Calculated properties

Sr3Au2Bi2 (space group C2/m) was studied in r2SCAN+rVV10, where its product of resistivity and electron mean free path along the least favourable axis equals 87.0 ×10⁻¹⁶ Ω m².